Task: estimate the DFT-HSE06 result for interstitial N next to interstitial N in wurtzite AlN (P63mc) (charge +1, spin 1/2, about C1 symmetry, nucleus: Al with 4 N at 1.87 to 1.88 Å, 2.76 Å from the atom with the most spin) (remark: the isotropic part lacks core polarization).
Answer: ²⁷Al principal hyperfine constant A_ii (smallest in magnitude) 25.7 MHz, intermediate-magnitude principal component of A(²⁷Al) 26.0 MHz and aluminum-27 A-tensor principal value with the largest magnitude 34.1 MHz